Computed values

Crystal	Space group	System	Theory	Remark	Result
N1 Ta1	P-6m2	vacancy-mediated migration of Sb, replacing nitrogen, with a nitrogen-site vacancy as its partner	PBEsol on r2SCAN geometries	the same calculation in r2SCAN missed its lab check; a structure wasn't relaxed in its final electronic state	activation energy of diffusion at a fixed vacancy concentration 4.01 eV
baddeleyite (ZrO2)	-	Si–Si complex (Si_Zr–Si_Zr), charge +1, C1 symmetry, atom: the defect's Si with the longer distance to its nearest O, with 6 O as neighbours	r²SCAN	-	on-site force constant (stiffest axis, with all other atoms held) 24.8 eV/Å²; on-site force constant (middle axis, with all other atoms held) 22.4 eV/Å²; on-site force constant (softest axis, with all other atoms held) 14.9 eV/Å²